Calculated properties

compound	space group	case	method	remark	result
LaCu5In	Pnnm	-	r²SCAN	-	computed band gap Eg 0.0 eV
Au8Sc7RhS16	R-3m, No. 166	-	r²SCANh	-	cell volume per atom 22 Å³ per atom
LaCuTeSe	P2_1/c, No. 14	-	r²SCAN+rVV10	-	cell volume per atom 25 Å³ per atom
CuNb3O8	P21/c	-	PBEsol	-	density ρ 5.71 g/cc; ΔE vs. competing phases 25 meV atom⁻¹
Nb2Au3	I4/mmm, No. 139	-	r²SCAN	-	site magnetic moment (max.) 0.42 Bohr magnetons; Js 0.00 T; absolute value of the spin polarization at EF 0.00 %; min(E_non-FM) − EFM -26 meV per magnetic atom
ZrGa8C7	R-3m, No. 166	-	HSE06	-	magnetic moment per atom 0.0 Bohr magnetons per atom
GaTa3O9	C2/c	-	a search for surface states (r²SCAN)	-	computed intrusion of empty surface bands into the bulk gap 0.01 eV; computed intrusion of filled surface bands into the bulk gap 0.49 eV; computed combined extension of occupied and unoccupied surface states into the gap 0.51 eV
LaNiGe2	Cmcm	-	r²SCAN+rVV10	-	shear modulus of elasticity 58 GPa; E 148 GPa
Ti2Zn2Al	I4/mmm, No. 139	-	r²SCAN	-	B0 112 GPa
GaAlSb2	R3m	-	HSEsol	-	magnetic moment per atom 0.0 Bohr magnetons per atom
Tb2Ir2Hg	C2/c	(001) surface	PBEsol	-	specific surface energy 1.4 J m⁻²
Ta4N5	I4/m, No. 87	-	r²SCAN+rVV10	-	computed band gap Eg 0.0 eV
HgGe2O5	P-1	-	r²SCAN	-	shear modulus of elasticity 59 GPa; E 155 GPa
SnNb2(CP3O12)(PO4)3	R3	-	r²SCANh	-	cell volume per atom 13 Å³ per atom
Y4AlSe2	Cmcm	-	r²SCAN	-	shear modulus of elasticity 32 GPa; E 82 GPa
Ba7PbBi2O2	I4/mmm, No. 139	-	r²SCAN	-	magnetic moment per atom 0.0 Bohr magnetons per atom
Gd3CuO6	P-1, No. 2	-	HSE06	-	computed direct gap Eg^dir 2.55 eV; density ρ 7.82 g/cc; ΔE vs. competing phases 41 meV atom⁻¹
indium bismuthide	P4/nmm, No. 129	-	r²SCAN+rVV10	-	B0 36 GPa
Ba2Ta2O7	Cmcm, No. 63	-	r²SCAN	-	cell volume per atom 15 Å³ per atom
Ag2BeSnS4	I-42m	-	r²SCAN+rVV10	-	cell volume per atom 21 Å³ per atom
Sc2Cl3	C2/m	-	vdW-DF3-opt2	-	formation energy -2.0 eV/atom
CaHg3	P63/mmc	-	r²SCAN+rVV10	-	magnetic moment per atom 0.0 Bohr magnetons per atom
nickel phosphorus triselenide	C2/m, No. 12	-	r²SCAN+rVV10	-	sliding barrier ΔE_slide 1.27 meV Å⁻²; barrier height for layer gliding (at the higher-barrier gap where there are two) 1.27 meV Å⁻²
Mg2CdZnS4	Pmn2_1, No. 31	-	r²SCAN	-	density ρ 3.27 g/cc; ΔE vs. competing phases 18 meV atom⁻¹; cohesive energy of the solid 3.49 eV/atom
ScHfRu2 (110)	Fm-3m, No. 225	-	r²SCAN+rVV10	-	specific surface energy 2.7 J m⁻²
Ca2Rh	Fm-3m, No. 225	-	r²SCAN	-	density ρ 3.74 g/cc; ΔE vs. competing phases 118 meV atom⁻¹; cohesive energy of the solid 3.43 eV/atom; density of states at the Fermi energy 0.85 per eV per atom
Sr2CdWO6 (100)	P2_1/c, No. 14	-	r²SCAN+rVV10	perhaps lowered by a distortion	specific surface energy 1.3 J m⁻²
BaGeTeO6	P-6c2, No. 188	-	derived from HSE06, and from the study of self-trapping (r²SCAN, with the carrier's self-interaction removed), with any spin-orbit correction	-	computed energy gap, corrected for any spin-orbit coupling, minus the depth of the self-trapped hole (STH) state measured from the VBM 2.42 eV
SrMg4Pd2	P4_2/mnm, No. 136	-	r²SCAN+rVV10	-	magnetic moment per atom 0.0 Bohr magnetons per atom
Co2Ge3	C2/c	-	r²SCAN	-	B0 131 GPa
Ti11HgB24	R-3m, No. 166	-	r²SCAN	-	shear modulus of elasticity 224 GPa; E 515 GPa
Sc3Zr2In3	P6_3/mcm, No. 193	-	r²SCAN	-	weighted surface energy of the Wulff shape 1.33 J m⁻²; surface area fraction of the dominant form on the equilibrium crystal shape 31 %; flatness of the Wulff polyhedron 1.02; crystal elongation from the Wulff construction 1; sphericity of the Wulff shape 0.97; formation energy of a 5 nm nanoparticle -0.141 eV/atom